At the RPBE on r2SCAN+rVV10 geometries level, a shorted capacitor of tetragonal (P4mm) BaTiO3 (001) between Pt(001) electrodes (17 cation planes thick, ending in TiO2, fcc Pt strained to fit the film, abrupt single-domain model, with Nb in place of all the outermost cations at its top interface, polarized toward the top interface, reached by spontaneous reversal from the opposite polarity) (remark: not checked against measurements) shows an out-of-plane electric field in the film (negative if it opposes the polarization) of 0.6 MV/cm.

According to B3LYP-D4/C-PCM, the third transition state in the aqueous cleavage of the Ga-P bond of GaCl2(H2O)-PH2 (a cluster model of GaP) by H3PO4 (3 further explicit waters, etchant at 1 mol/L, a path on which the metal first binds the new group; at this point: Ga-P breaks) has a magnitude of the imaginary frequency of 67 cm-1.

At the DFT-LDA level, anatase TiO2 with 3 B for Ti and 1 interstitial B in 12 formula units (lowest arrangement found, stress-free, space group P1, the ideal anatase cell's axes a ≤ b, single domain at 0 K and fixed strain) (remark: the same calculation in r2SCAN+rVV10 missed its lab check) shows a mean static permittivity of 21.1, a static permittivity along a of 23.3, a static permittivity along b of 24.1 and a static permittivity along c of 16.0.

At the r2SCAN on HSE06 geometries level, the indium–tellurium complex (In_Si–Te_Si) in diamond cubic Si (charge 0, spin 1/2, about C3v symmetry, nucleus: Si with 4 Si at 2.35 to 2.36 Å, 3.63 Å from the atom with the most spin, mean of 6 alike) (remark: the cell is far too small for this state) shows a net spin on the atom (in its Voronoi cell) of 0.011 electrons.

According to rev-vdW-DF2, an ordered monolayer of the aminosilane C8H21NSi (O-H* + R-SiMe2(NMe2) → O-SiMe2R* + HNMe2, R = butyl) on hydroxylated monoclinic HfO2 (-111) carrying terminal OH at 2.3 nm⁻² and bridging OH at 2.3 nm⁻² (molecules packed at 2.29 per nm², 1 to a cell) (remark: this kind of calculation missed its lab check; such changes were mostly too negative) has a change in work function on coating (the step in the vacuum level, with no band bending) of -0.29 eV.

According to rev-vdW-DF2, Hf(cyclo[CCHCHCHCH])CpCl2 adsorbed on Si-terminated HfSi(210) (axes b < c < a) (remark: an adsorbate's ring lies on the surface, and has nearly left its metal) has a longest C-C bond length within the adsorbate of 1.47 Å and a longest Hf-Cl bond length within the adsorbate of 2.45 Å.

According to PBEsol ΔSCF on r2SCAN+rVV10 geometries, a Mo atom (in Cl3MoO; bonded to O and 3 Cl, and to 3 Rh of the surface) of the adsorbed product of the step MoOCl4 → MoOCl3* + Cl* on bare Rh(111) slab (adsorption density 1.01 nm⁻²) (remark: its lab check passed, but had no case like this; its calibration, in a metal, may not carry over; the product may have lower forms; less sure for a transition metal in a compound) has a core-level Mo 3d5/2 binding energy (from the Fermi level, calibrated to one measured line) of 229.16 eV.

At the optB88-vdW//rev-vdW-DF2 level, the reaction chd* → cyclo[CH2CHCHCHCHCH]* + H* on Mo(110) precovered with 2.9 (CH3)3CN per nm² (1.75 nm² cell, chd: 1,3-cyclohexadiene) (remark: the same calculation in rev-vdW-DF2 missed its lab check on clean surfaces' barriers) shows an activation barrier from the adsorbed reactant of 0.36 eV.